First-principles data

cubic Cu2LiSi (Fm-3m), spin-orbit: if heavy / r2SCAN with the coupling to phonons / electronic heat capacity coefficient calculated with r2SCAN, after any correction for spin-orbit interaction: 2.61 mJ/(mol K²)
Li2In3Ge3 (Imm2), (021) surface / DFT (PBEsol) / specific surface energy: 0.69 J m-2
cubic GeO2 (Pa-3) / G0W0@r2SCAN (with r2SCAN's spin-orbit coupling added) / calculated smallest direct gap from G0W0 with spin-orbit coupling: 3.38 eV / calculated difference between the direct and fundamental band gaps (G0W0+SOC): 0.00 eV
trigonal Ge3In2S2Si (P3m1) / r2SCAN+rVV10 / formation energy per atom: -0.33 eV per atom
(11-1)-oriented monoclinic Nb2O6Pb surface (C2/c) / r2SCAN meta-GGA / specific surface energy: 0.66 J m-2
monoclinic P4TiW (Cm) / Meep, on r2SCAN / extinction ratio of the wire-grid polariser at a wavelength of 365 nm: 48.6 dB / 365 nm transmittance as a wire-grid polarizer: 58 %
orthorhombic Fe4Si2Tm (Pnnm) / r2SCAN+DMFT at 600 K with a fixed double counting / relative change in resistivity for a tenfold reduction in the assumed scattering rate: 5 % / paramagnetic DMFT electronic thermal conductivity at 600 K: 8.9 W/(m K)
tetragonal AlAs4Ga2In (I-42m) / HSE06 hybrid DFT / calculated minimum direct band gap: 1.31 eV / crystal density: 4.98 g/cm^3 / E_hull (compound itself excluded from the hull): 12 meV per atom
hexagonal BaZn5 (P6/mmm), spin-orbit: if heavy / r2SCAN with the coupling to phonons / electronic heat capacity coefficient calculated with r2SCAN, after any correction for spin-orbit interaction: 9.83 mJ/(mol K²)
monoclinic AlGa2LiMg6Te9 (Cm), gap: HSE06, wavelength: 589, thickness: 500 / r2SCAN+rVV10 with independent particles and HSE06's gap, at long wavelengths / static refractive index in the independent-particle approximation: 2.50 / static birefringence Δn (IPA): 0.146
hexagonal Ge3Sc5 (P6_3/mcm) / r2SCAN, with independent particles / k_film(365 nm): 2.01 / film refractive index at 365 nm: 2.21
orthorhombic Sb3Se6Y (Pmn2_1) / r2SCAN meta-GGA / rigidity modulus: 9 GPa / modulus of elasticity in tension: 24 GPa